Computed values

- SiH8 (I-4m2), at 0.5 GPa: r2SCAN+D3(BJ) hole mass (harmonic mean over directions) 2.497 m_e
- PbGe2Cl6 (C2/m), -3% [100] uniaxial strain: optB88-vdW hole mass (harmonic mean over directions) 2.414 m_e
- SiBr4 (I-43m): r2SCAN hole mass (harmonic mean over directions) 2.051 m_e
- CsCuF6 (R-3), +0.5% isotropic strain within the (10-10) plane: PBEsol (remark: doubtful) hole mass (harmonic mean over directions) 9.278 m_e
- CI3F3Si (C2/m): r2SCAN+SOC hole mass (harmonic mean over directions) 2.100 m_e
- C7H7NO3Te (P-1): r2SCAN+rVV10 (remark: doubtful) hole mass (harmonic mean over directions) 1.761 m_e
- C12H9NOS2 (P21/c): r2SCAN+D3(BJ) hole mass (harmonic mean over directions) 1.919 m_e
- C18H4Cl4As4S4 (P-1), -3% [001] uniaxial strain: r2SCAN+D4 (remark: doubtful) hole mass (harmonic mean over directions) 2.478 m_e
- Ca2BiNbO6 (C2/m), -3% [010] uniaxial strain: GLLB-SC hole mass (harmonic mean over directions) 0.627 m_e
- In2Al4As5Sb (P3m1): r2SCAN hole mass (harmonic mean over directions) 0.265 m_e
- C6H6In2F2O4 (P-1), external pressure of 1 GPa: rVV10 (remark: doubtful) hole mass (harmonic mean over directions) 2.555 m_e
- Ge4Se3Te (Pm): optPBE-vdW hole mass (harmonic mean over directions) 0.457 m_e
- Sn2TeS6 (P-31m): LDA hole mass (harmonic mean over directions) 1.754 m_e
- ordered LiSn0.5Ge0.5Se2 (I-42m): mBEEF (remark: doubtful: it relaxed to a cell whose proportions differ from the given one's by over 8%) hole mass (harmonic mean over directions) 0.365 m_e
- RbTe (P-62m), external pressure of 0.5 GPa: GLLB-SC hole mass (harmonic mean over directions) 1.522 m_e
- barium aluminum oxide (P6322), +2.4% [0001] uniaxial strain: r2SCAN (remark: doubtful) hole mass (harmonic mean over directions) 2.029 m_e
- Ba4Al6O12S (I-43m): PBEsol (remark: doubtful) hole mass (harmonic mean over directions) 5.711 m_e
- ScGeBiTe4, 2D sheet, +1.5% in-plane biaxial strain: LDA hole mass (harmonic mean over directions) 0.572 m_e
- indium gallium zinc oxide (R3m), +1.5% biaxial strain parallel to (10-10), zero out-of-plane strain: PBEsol+D3 hole mass (harmonic mean over directions) 1.083 m_e
- C6F2N4S2 (P21/c), external pressure of 6 GPa: rVV10 hole mass (harmonic mean over directions) 2.159 m_e
- Na2NiCrF7 (Imma), -1% isotropic strain within the (001) plane: r2SCAN (remark: doubtful) hole mass (harmonic mean over directions) 6.899 m_e
- lanthanum oxide bromide (P4/nmm), fixed YOBr cell: TASK hole mass (harmonic mean over directions) 0.896 m_e
- C14H24Sn2 (C2/m), fixed C14H24Ge2 cell: r2SCAN+rVV10+SOC (remark: doubtful) hole mass (harmonic mean over directions) 2.389 m_e
- PbZn3Se2Te2 (Pmm2): TASK (remark: doubtful) hole mass (harmonic mean over directions) 0.406 m_e
- NaNbO3 (Pm-3m), at 8 GPa: WC (remark: doubtful) hole mass (harmonic mean over directions) 1.554 m_e
- CsBiF4 (C2): LDA (remark: doubtful) hole mass (harmonic mean over directions) 1.721 m_e
- Sr3Ga3Ge2TaO14 (P321), +2% biaxial strain in the (0001) plane: r2SCAN+D3(BJ) (remark: doubtful) hole mass (harmonic mean over directions) 3.084 m_e
- Y6WS12 (R-3), -0.8% isotropic strain within the (0001) plane: r2SCAN hole mass (harmonic mean over directions) 0.650 m_e, energy relative to the unstrained cell 1.279 meV/atom, mean in-plane stress, positive in tension -1.063 GPa
- CdZn5SSe5 (P3m1), -1.6% uniaxial strain along [11-20]: r2SCAN hole mass (harmonic mean over directions) 0.366 m_e, energy relative to the unstrained cell 1.462 meV/atom, uniaxial stress, positive in tension -1.188 GPa
- PbBi2O6 (P-31m): rMS-RPBEl hole mass (harmonic mean over directions) 0.611 m_e
- LaGaN2 (P3121): mBJ hole mass (harmonic mean over directions) 1.418 m_e
- Al5B2P5As2 (Imm2): PBEsol hole mass (harmonic mean over directions) 0.362 m_e